Computed values

| Formula | Space group | Theory | Remark | Energy of mixing from Ga4AlAsP4 and Ga4InAsP4 in the Imm2 structure [meV/atom] |
|---|---|---|---|---|
| Ga8AlInAs2P8 | C2 | PBE0 | doubtful: it includes the strain energy of another functional's geometry | -0.661 |